Computed values

Crystal; Space group; System; Theory; Remark; E_surf [J/m²]
AlB2-type B2Cr; -; (11-20) slab, thickness t = 4.4 Å; PET-OMat-S (machine-learned potential); -; 2.7
AlAu2Ca; Pnma; (100) slab, thickness t = 7.5 Å; r2SCAN+SOC; doubtful: it includes the strain energy of another functional's geometry; 1.2
BiN2STi4; P-6m2; (11-20) slab, thickness t = 8.0 Å; r2SCAN+SOC; doubtful: it includes the strain energy of another functional's geometry; 1.4
AuAsTe; C2/m; (100) surface, 5.9 Å film; r²SCAN; -; 0.2
CoGaRuV; P4mm; (110) slab, thickness t = 4.2 Å; PET-OMat-S (machine-learned potential); -; 1.8
Hf2Ni2Zn3; C2/m; (100) surface, 8.2 Å film; LDA; doubtful: it includes the strain energy of another functional's geometry; 2.6
Nb5Ta8; P-1; (100) slab, thickness t = 10.5 Å; MACE-MPA-0 (machine-learned potential); -; 2.3
NbW3Mo2; P4/mmm; (101) surface, 12.0 Å film; r²SCAN; -; 3.6
CoGaMn; I4mm; (110) slab, thickness t = 8.3 Å; HSEsol; doubtful: it includes the strain energy of another functional's geometry; 1.6
MoTi2; I4/mmm; (001) slab, thickness t = 9.4 Å; PET-OMAD-S (machine-learned potential); -; 1.4
F2O3Sr2Ti; P4/nmm; (100) slab, thickness t = 9.4 Å; HSE12s; doubtful: it includes the strain energy of another functional's geometry; 0.7
CCaNNi; P4/nmm; (100) slab, thickness t = 8.6 Å; r²SCAN; -; 1.5